{"compound": "SiO2(101) (α-cristobalite, 4.9 single silanols/nm²)", "system": "band of the Si-O stretch of OH bonded to Hf and Si (one mode per cell) at the reacting site before the step O-HfI3* + H → O-HfI2* + HI (earlier: HfI4 binds at O-H and loses I as HI), 1.6 nm² per periodic cell", "method": "rev-vdW-DF2", "remark": "not checked against measurements; less sure, as it couples to atoms that were held", "surface-normal component of the infrared intensity per cell [km/mol]": 42}